Calculated properties

We ran GGA-PBEsol on ScHf2N3 (space group P-3m1) and found that its density is 10.87 g/cm³, its energy above competing phases is 9 meV/atom and its states at Fermi level is 0.25 per eV per atom.
When the (110) surface of Co2TiIn (space group Fm-3m) is calculated with RPBE, the adsorption energy of H by RPBE is -0.72 eV, the adsorption energy of OH by RPBE is -0.799 eV and the adsorption energy of H less that of OH by RPBE is 0.08 eV.
When MgCdZn2O4 (space group I-42m) is calculated with r²SCAN, the density is 5.39 g/cm³, the energy above competing phases is 72 meV/atom and the cohesive energy is 3.94 eV/atom.
When LuYO3 (space group P6_3cm) is calculated with r²SCAN, the density is 7.18 g/cm³, the energy above competing phases is 64 meV/atom and the cohesive energy is 7.20 eV/atom.
We ran r²SCAN on Ca6BiO8 (space group Fm-3m) (remark: the magnetic order is undecided) and found that its magnetic moment is 0.03 μB per atom.
We ran r²SCAN on the (3 3 -1) facet of ScBO3 (scandium borate) (space group C2/c) and found that its surface energy is 0.94 J/m².
When 2H-niobium ditelluride is calculated with r2SCAN+rVV10, the exfoliation energy is 22.1 meV/Å² and the exfoliation energy without the dispersion term is 4 meV/Å².
When Ti5Ga3 (space group I4/mcm) is calculated with r²SCAN, the density is 5.75 g/cm³, the energy above competing phases is -31 meV/atom, the cohesive energy is 4.50 eV/atom and the states at Fermi level is 0.47 per eV per atom.
We ran r2SCAN+rVV10 on Ba2SnTe3 (space group P-3m1) and found that its volume is 39.4 Å³ per atom.
When the (001) surface of Zr3GeO8 (space group I-42m) is calculated with r²SCAN (remark: on the second side of (001), O next to Zr, H to O), the barrier to splitting adsorbed H2O in the try's functional is 0.29 eV, the transition-state energy for splitting H2O in the try's functional is -0.89 eV and the energy of H2O's fragments side by side in the try's functional is -1.10 eV.
When 1T-zirconium(IV) sulfide is calculated with DD-r2SCANH with spin-orbit coupling, the excess of the least direct gap over the band gap by DD-r2SCANH is 0.66 eV.
When interstitial Zn in Bi3ScO6 (space group R-3) is calculated with r2SCAN, against HSE06's band edges, the defect's donor level, below the conduction-band bottom is 1.07 eV and the defect's deepest level, from the nearer band edge is 1.07 eV.